Computed values

1. cubic AlAs₈Ga₇ (F-43m, cubic), Ga-site Ni, ordered alloy, Wyckoff position 4a, coordinated by 4 As at an average distance of 2.46 Å: HSE06 hybrid DFT nearest-neighbour Ni–As distance, charge state 0 2.37 Å, Ni displacement from the ideal lattice site, charge state 0 0.07 Å, nearest-neighbour Ni–As distance, charge state -1 2.40 Å, Ni displacement from the ideal lattice site, charge state -1 0.08 Å, nearest-neighbour Ni–As distance, charge state -2 2.33 Å, Ni displacement from the ideal lattice site, charge state -2 0.08 Å